Electron self-trapping in tetragonal In3AlSb4 (I-42m) was studied in r²SCAN+rVV10 (remark: no self-trapped carrier was found), where its trapping energy equals 0.00 eV. Within r²SCAN+rVV10, a self-trapped electron in PdGeSeS2 (C2/m) (remark: no self-trapped carrier was found) is found to have a trapping energy of 0.00 eV. Within r²SCAN+rVV10, electron self-trapping in monoclinic Mg2Cd2Te3Se (C2) (remark: no self-trapped carrier was found) is found to have a trapping energy of 0.00 eV. Within DFT-r2SCAN, electron self-trapping in trigonal CuScS2 (P3m1) (remark: no self-trapped carrier was found) is found to have a trapping energy of 0.00 eV.